Simulation summary

Na3AlF6 (space group I4/mmm) (at 5 GPa) was studied in DFT (LDA) (remark: doubtful), where its hole effective mass (harmonic mean over directions) equals 4.445 m_e. SnPtO4 (space group I41md, tetragonal) was studied in DFT-r2SCAN, where its hole effective mass (harmonic mean over directions) equals 2.097 m_e. C2H10N2OSe3W (space group P21/c) was studied in rVV10, where its hole effective mass (harmonic mean over directions) equals 2.952 m_e, its G_VRH equals 8.67 GPa, its Young's modulus (Voigt–Reuss–Hill average) equals 22.74 GPa, its ν_VRH equals 0.311 and its isotropic aggregate VP equals 3.002 km/s. Within DFT-PBEsol, ordered Sr0.5Ca0.5Se2 (space group P4/nbm, tetragonal) is found to have a hole effective mass (harmonic mean over directions) of 0.396 m_e, a G_VRH of 28.92 GPa, a Young's modulus (Voigt–Reuss–Hill average) of 72.67 GPa, a stiffness matrix element C11 of 80.95 GPa and a stiffness matrix element C12 of 54.77 GPa. LiCdCl3 (space group C2/m, monoclinic) was studied in r²SCAN+rVV10, where its hole effective mass (harmonic mean over directions) equals 1.608 m_e. GaLuO3 (space group P2/m) was studied in DFT-HSE06 (remark: doubtful), where its hole effective mass (harmonic mean over directions) equals 2.515 m_e. Within SCAN, LaF3 (space group P63/mmc) is found to have a hole effective mass (harmonic mean over directions) of 1.310 m_e. InB3N4 (space group Amm2) was studied in MS1, where its hole effective mass (harmonic mean over directions) equals 0.545 m_e. Within DFT-r2SCAN, ordered InP0.875As0.125 (space group Fmm2, orthorhombic) is found to have a hole effective mass (harmonic mean over directions) of 0.150 m_e. Au2ZnSiS3Te (space group Cm, monoclinic) was studied in DFT-PBEsol, where its hole effective mass (harmonic mean over directions) equals 0.477 m_e. Within GLLB-SC, Ca2TiO4 (space group I4/mmm, tetragonal) is found to have a hole effective mass (harmonic mean over directions) of 1.641 m_e. Sc2InGaO6 (space group R3) was studied in AM05 (remark: doubtful), where its hole effective mass (harmonic mean over directions) equals 2.132 m_e. Within rSCAN, rhombohedral Se (space group R-3, rhombohedral) (remark: doubtful) is found to have a hole effective mass (harmonic mean over directions) of 1.259 m_e. Experiment gives Se (trigonal, P3121) a hole mass of 1.4 m_e (density-of-states). MgSc2HfO6 (space group R3, rhombohedral) was studied in DFT-r2SCAN (remark: doubtful), where its hole effective mass (harmonic mean over directions) equals 1.431 m_e. HfSeBr2 (space group R3m, rhombohedral) was studied in vdW-DF2, where its hole effective mass (harmonic mean over directions) equals 2.036 m_e. Within DFT (LDA), SnS2O8 (space group C2/m, monoclinic) (at 2 GPa) (remark: doubtful) is found to have a hole effective mass (harmonic mean over directions) of 5.284 m_e.